In3GaTe2SeS (P3m1), 2 + 2 superlattice; rev-vdW-DF2; average volume per atom 30.9 Å³ per atom
K<sub>2</sub>La<sub>2</sub>BiSb (Imm2), SL with (m, n) = (1, 1); MACE-MPA-0 (machine-learned potential); formation energy per atom -0.47 eV atom⁻¹
ordered W<sub>0.5</sub>Mo<sub>0.5</sub>Se<sub>2</sub> (P-6m2); rev-vdW-DF2; C<sub>44</sub> 14.07 GPa; polycrystalline Poisson's ratio ν (Hill average) 0.215
ordered ZrTa<sub>0.5</sub>Nb<sub>0.5</sub>N<sub>2</sub> (P2<sub>1</sub>/m), SL with (m, n) = (2, 2); DFT (PBEsol); DOS within ~0.4 eV of E<sub>F</sub> 0.339 states/eV per atom
WSSe, two-dimensional crystal; PBE+D3(BJ) (remark: doubtful); valence band maximum below the vacuum level 5.77 eV
ordered Ga<sub>0.75</sub>Al<sub>0.25</sub>P<sub>0.5</sub>Sb<sub>0.25</sub>As<sub>0.25</sub> (Pm), SL with (m, n) = (2, 2); PET-OMat-S (machine-learned potential); formation energy per atom -0.31 eV atom⁻¹
ZnHfO<sub>3</sub> (R-3c); mBJ; orientationally averaged effective hole mass (harmonic average) 1.988 m_0
CrMoN<sub>2</sub> (P-3m1); DFT (PBE) (remark: doubtful); lattice parameter along the a axis 2.797 Å; unit cell dimension c 5.397 Å; crystal density 7.988 g/cc; ⟨d<sub>NN</sub>⟩ 2.075 Å; average distance d<sub>avg</sub> from Cr to the 6 nearest atoms 2.043 Å
BiSbSeTe2, sheet, two layers, parallel, Te over Te; r²SCAN+rVV10 (remark: doubtful); valence band maximum below the vacuum level 5.06 eV
MoSeTe, sheet; PBE+D3(BJ) (remark: doubtful); E<sub>vac</sub> − E<sub>CBM</sub> 4.10 eV
tetragonal BaTiO<sub>3</sub>; DFT (PBE); electron effective mass 0.65 m_0 [experimental value: electron mass 6.5 m_e (n-type)]
LaThZn4 (Pmmm), 1 + 1 superlattice; MACE-MPA-0 (machine-learned potential); formation energy per atom -0.32 eV atom⁻¹
GeC, sheet; revTPSS; computed direct band gap 2.243 eV
BaSrNbTiO6 (P4mm), 1 + 1 superlattice; DFT (PBE) (remark: doubtful: it includes the strain energy of another functional's geometry); formation energy per atom -2.98 eV atom⁻¹
ordered Cd<sub>0.5</sub>Hg<sub>0.5</sub>S (Pca2<sub>1</sub>), SL with (m, n) = (2, 2); DFT (r2SCAN); electron effective mass 0.08 m_0
GeBi<sub>2</sub>SeTe<sub>3</sub>, two-dimensional crystal, bilayer, parallel stacking, Se over Te; rVV10 (remark: doubtful); work function 4.24 eV
Mg2O2SSe (R3m), superlattice, 1/1 stacking; DFT (PBEsol); computed electronic band gap 0.00 eV
Li<sub>2</sub>MgAg (Pmma), SL with (m, n) = (2, 2); SevenNet-0 (machine-learned potential); VRH shear modulus G 11.00 GPa; E<sub>VRH</sub> 29.58 GPa; polycrystalline Poisson's ratio ν (Hill average) 0.344; v<sub>L</sub> (polycrystal) 3.711 km s⁻¹; polycrystalline transverse sound velocity 1.810 km s⁻¹; Debye temperature from elastic wave velocities 230.8 K
WTe<sub>2</sub>, two-dimensional crystal; hybrid DFT (HSE06); valence band maximum below the vacuum level 5.02 eV
CuAgIn<sub>2</sub>S<sub>4</sub> (P-4m2), SL with (m, n) = (2, 2); DFT (PBEsol); formation energy per atom -0.47 eV atom⁻¹
ordered W<sub>0.5</sub>Mo<sub>0.5</sub>Co<sub>3</sub> (P-6m2); revPBE; DOS within ~0.4 eV of E<sub>F</sub> 0.889 states/eV per atom; electron spin polarization in an energy window around E<sub>F</sub> -3.58 %; maximum spin magnetic moment on a single atom 0.391 μB
ordered Mg<sub>2</sub>Zn<sub>0.5</sub>Cd<sub>0.5</sub>As<sub>2</sub> (P-4m2), SL with (m, n) = (1, 1); PET-OMat-S (machine-learned potential); K<sub>0</sub> 58 GPa
Zn<sub>2</sub>PBr, two-dimensional crystal, 180°-twisted bilayer, Br-on-Zn stacking; PET-OMat-S+D3(BJ) (machine-learned potential); interlayer binding energy of the bilayer 0.280 J/m^2
Y2Au2SnGe (P3m1), 1 + 1 superlattice; DFT (PBEsol); computed electronic band gap 0.00 eV
KNaLi2Cl2I2 (R3m), 1 + 1 superlattice; PW91 (remark: doubtful: it includes the strain energy of another functional's geometry); formation energy per atom -1.61 eV atom⁻¹
α-WSi<sub>2</sub>; DFT (LDA); computed electronic band gap 0.00 eV [experimental value: WSi2 (hexagonal, P6222): band gap 0.4 eV (film, thermal gap from intrinsic region above 800 K, metastable phase, sheet resistivity vs temperature)]
FePtNi2 (P2/m); DFT (PBEsol); net magnetic moment μ 1.14 Bohr magnetons per atom
HfCrN2 (P-3m1); DFT (LDA); DOS within ~0.4 eV of E<sub>F</sub> 0.459 states/eV per atom; electron spin polarization in an energy window around E<sub>F</sub> 31.81 %; maximum spin magnetic moment on a single atom 2.142 μB
PtTe<sub>2</sub>, two-dimensional crystal, two monolayers stacked with a 180° twist, tellurium above tellurium; PBE+D3(BJ); computed direct band gap 0.584 eV
ordered PbSnTe<sub>0.5</sub>S<sub>0.5</sub>Se (P4/mmm), SL with (m, n) = (1, 1); DFT (LDA); average volume per atom 27.1 Å³ per atom
HfIn (Pnma); LAK (remark: doubtful: it includes the strain energy of another functional's geometry); formation energy per atom 0.05 eV atom⁻¹
Bi<sub>2</sub>Se<sub>3</sub>, two-dimensional crystal; PBE+D3(BJ); formation energy per atom -0.32 eV atom⁻¹